DFT results

## Rb$_{3}$Au$_{4}$ (No. 63), wavelength: 1770, thickness: 10
PBEsol results
minimum ħω_p over polarizations: 2.04 eV
principal plasma energy ratio ħω_p,mid/ħω_p,max: 0.62
reflectivity R(λ = 1770 nm): 67 %
Q$_{LSP}$ (−ε′/ε″) at 1770 nm: 0.47
L* value: 70
a* (CIE 1976 L*a*b*): 0.00